Computed values

La4PdPt2 in C2/m | DFT (r2SCAN) | elastic constant (C11): 63.1 GPa | elastic constant (C12): 37.5 GPa | elastic constant (C13): 33.5 GPa | elastic constant (C22): 81.1 GPa | elastic constant (C23): 43.5 GPa | elastic constant (C33): 76.9 GPa
C49-TiSi2 | DFT (r2SCAN) | elastic constant (C44): 130 GPa | elastic constant (C55): 143 GPa | elastic constant (C66): 120 GPa
La6TiGe2S14 in P3 | DFT (r2SCAN) | elastic constant (C15): -1.3 GPa
Te2SO4F6 in P212121 | DFT (r2SCAN) | elastic constant (C11): 17.6 GPa | elastic constant (C12): 7.1 GPa | elastic constant (C13): 8.1 GPa | elastic constant (C22): 26.8 GPa | elastic constant (C23): 15.3 GPa | elastic constant (C33): 24.0 GPa